First-principles data

[r2SCAN] Sc₄Ru₂PtSn [R3̄m]: ħω_p (intraband, unscreened) = 3.55 eV, unscreened plasma energy (minimum over polarisation directions) = 3.48 eV, position of the lowest plasmon resonance = 13.43 eV, solar absorptance at zero transmittance = 42 %, light transmittance τ_v of a 10 nm layer = 38 %, hyperbolic window width = 0.00 eV